| crystal | symmetry | case | functional | N(E) within ~0.2 eV of E_F [states/eV per atom] |
|---|---|---|---|---|
| orthorhombic YScSb₂ | Pmmn, #59 | (0 1 0) facet, 12.0 Å thick | PBEsol | 0.163 |